compound & symmetry & system & functional & volume [A^3/atom] \\
\hline
CdSnTe$_{2}$ & P4/nmm & at 4 GPa & DFT (LDA) & 26.7 \\
RuTiSr$_{2}$O$_{6}$ & P4/mmm & - & PET-OMat-S (machine-learned potential) & 12.3 \\
WSnNa$_{2}$O$_{6}$ & R$\bar{3}$ & -1.5% biaxial strain in the (0001) plane & DFT (PBEsol) & 11.6 \\
VTi$_{2}$Zr$_{2}$N$_{5}$ & R$\bar{3}$m & -1.6% biaxial strain in the (0001) plane & DFT (PBEsol) & 9.9 \\